First-principles data

Task: estimate the r2SCAN+D3(BJ) result for TaPt₂SSe₅ [P3m1, trigonal] (+0.8% (0001) biaxial strain).
Answer: density of electronic states g(E) within roughly 0.2 eV on either side of the Fermi level 0.252 states/eV per atom, ΔE vs. the undeformed cell 1.503 meV atom⁻¹ and average in-plane normal stress (+ tensile, − compressive) 1.366 GPa

Task: estimate the BEEF-vdW result for ScAgCuMg [F-43m].
Answer: density of electronic states g(E) within roughly 0.2 eV on either side of the Fermi level 0.770 states/eV per atom and mean Fermi speed 4.620 10⁵ m/s

Q: What does TPSS give for Cu3Au-type MnNi₃?
A: The density of electronic states g(E) within roughly 0.2 eV on either side of the Fermi level is 0.837 states/eV per atom, the mean Fermi speed is 3.049 10⁵ m/s, the degree of spin polarisation around E_F is 3.71 % and the highest spin moment of any atom is 3.332 Bohr magnetons.
Experiment gives MnNi3 (Pm-3m) an ordered moment of 3.2 μB (for Mn, ordered alloy).

Q: What does AM05 give for TaNb₂N₃ [Cm, monoclinic]?
A: The density of electronic states g(E) within roughly 0.2 eV on either side of the Fermi level is 0.096 states/eV per atom.

Q: What does DFT (r2SCAN) give for Ni3InSn2 [P6/mmm] (-3% biaxial strain in the (0001) plane)?
A: The density of electronic states g(E) within roughly 0.2 eV on either side of the Fermi level is 0.379 states/eV per atom, the ΔE vs. the undeformed cell is 27.81 meV atom⁻¹ and the average in-plane normal stress (+ tensile, − compressive) is -9.286 GPa.

Task: estimate the r2SCAN+rVV10 result for TiNiSi [C2/m].
Answer: density of electronic states g(E) within roughly 0.2 eV on either side of the Fermi level 0.677 states/eV per atom

Q: What does HSEsol give for NbNiCu₂ [Pmmn, orthorhombic]?
A: The density of electronic states g(E) within roughly 0.2 eV on either side of the Fermi level is 0.422 states/eV per atom.

Task: estimate the MGGAC result for BaPtCu [P6̄m2, hexagonal] (keeping the BaPtZn lattice).
Answer: density of electronic states g(E) within roughly 0.2 eV on either side of the Fermi level 0.370 states/eV per atom and mean Fermi speed 6.513 10⁵ m/s

Task: estimate the DFT (r2SCAN) result for WZnAl₂ [I4̄m2, tetragonal] (15 GPa).
Answer: density of electronic states g(E) within roughly 0.2 eV on either side of the Fermi level 0.112 states/eV per atom

Q: What does r2SCAN+SOC give for Y3Ag2 [Cmmm]?
A: The density of electronic states g(E) within roughly 0.2 eV on either side of the Fermi level is 0.857 states/eV per atom.

Q: What does DFT (PBEsol) give for W₂IrNi [Pmm2, orthorhombic]?
A: The density of electronic states g(E) within roughly 0.2 eV on either side of the Fermi level is 0.639 states/eV per atom and the mean Fermi speed is 4.328 10⁵ m/s.

Task: estimate the DFT (PBEsol) result for Mg₂La [Fd3̄m, cubic] (keeping the Mg₂Y lattice) (remark: doubtful).
Answer: density of electronic states g(E) within roughly 0.2 eV on either side of the Fermi level 0.866 states/eV per atom